Computed values

[HSE06] Cd4SSeTe2 (Amm2), neutral Cd-on-Te antisite, 32-atom cell: calculated largest eigenvalue gap in the neighborhood of the Fermi level = 1.059 eV, calculated energy gap between occupied and unoccupied states = 1.059 eV
[HSEsol] NiOsY₂Si₂Ge₂ (Pm) (remark: doubtful: it includes the strain energy of another functional's geometry): enthalpy of mixing ΔH_mix from the Amm2 end members Y₂OsNiGe₄ and Y₂OsNiSi₄ = -0.036 meV atom⁻¹
[LDA] KNO₂ (010) surface (P2₁/c), 4.8 Å thick film: E_vac − E_CBM = 2.68 eV
[r2SCAN] B1 InP, Ag substitutional on In (AgIn), 3.7% Ag-doped: a = 5.484 Å, mean distance between the dopant and its 6 nearest neighbours = 2.699 Å, relative variation of the volume per atom = -0.660 %